Calculations on rock-salt titanium(IV) carbide with r²SCAN yield a density of electronic states g(E) within roughly 0.2 eV on either side of the Fermi level of 0.130 states/eV per atom, a direction-averaged Drude plasma frequency of 3.809 eV and a product of resistivity and electron mean free path, averaged over directions of 23.39 10⁻¹⁶ Ω m².